Calculated properties

Task: estimate the DFT (r2SCAN) result for LaAuSe2 [C2/m].
Answer: lowest zone-centre optic mode frequency (negative when imaginary) 42.68 cm^-1, average ε∞ 6.995 and directionally averaged long-wavelength refractive index 2.645

Q: What does r2SCAN+rVV10 give for ZrSn₂SSe₅ [P3m1]?
A: The lowest zone-centre optic mode frequency (negative when imaginary) is 18.90 cm^-1.

Task: estimate the GFN1-xTB (tight binding) result for InGa2Al2As5 [I-4m2].
Answer: lowest zone-centre optic mode frequency (negative when imaginary) 28.10 cm^-1

Task: estimate the PET-OMat-S (machine-learned potential) result for TiNb₂Al₉ [Fmmm] (under an applied pressure of 5 GPa).
Answer: lowest zone-centre optic mode frequency (negative when imaginary) 126.5 cm^-1

Q: What does DFT (PBEsol) give for Pb₂MgSnTe₄ [P2/m]?
A: The lowest zone-centre optic mode frequency (negative when imaginary) is 29.42 cm^-1.

Q: What does DFT (PBEsol) give for TiNi₅ [Cmmm]?
A: The lowest zone-centre optic mode frequency (negative when imaginary) is 186.8 cm^-1.

Task: estimate the hybrid DFT (HSE06) result for FeAl [Imma] (+1% biaxial strain parallel to (001)) (remark: doubtful: it relaxed to a cell whose proportions differ from the given one's by over 8%).
Answer: lowest zone-centre optic mode frequency (negative when imaginary) 158.2 cm^-1

Q: What does PET-MAD-S 1.6+D3(BJ) (machine-learned potential) give for Rb4NaH5 [R-3m]?
A: The lowest zone-centre optic mode frequency (negative when imaginary) is 39.04 cm^-1.

Task: estimate the DFT (PBEsol) result for Li₂H₄O₂BrI [Pmm2] (-1% [001] uniaxial strain).
Answer: lowest zone-centre optic mode frequency (negative when imaginary) 43.20 cm^-1, average ε∞ 3.290 and directionally averaged long-wavelength refractive index 1.814

Q: What does DFT (PBEsol) give for Ag3NbSe4 [P-43m]?
A: The lowest zone-centre optic mode frequency (negative when imaginary) is 43.85 cm^-1, the average ε∞ is 6.109, the mean κ_lat (T = 300 K) is 2.750 W m-1 K-1, the lattice thermal conductivity (κxx + κyy + κzz)/3 at 300 K with one isotope per element is 2.767 W m-1 K-1, the directionally averaged long-wavelength refractive index is 2.472 and the extraordinary minus ordinary refractive index is 0.000.

Q: What does DFT (r2SCAN) give for Li₄CuNI₂ [Immm]?
A: The lowest zone-centre optic mode frequency (negative when imaginary) is 55.21 cm^-1.

Q: What does DFT (r2SCAN) give for CsScS2O8 [P-3m1]?
A: The lowest zone-centre optic mode frequency (negative when imaginary) is -80.80 cm^-1, the average ε∞ is 2.485, the directionally averaged long-wavelength refractive index is 1.576 and the extraordinary minus ordinary refractive index is -0.038.
As measured, CsScS2O8 (trigonal, anhydrous alum type, P321) has a refractive index of 1.56 (single crystal, at 589 nm, along c).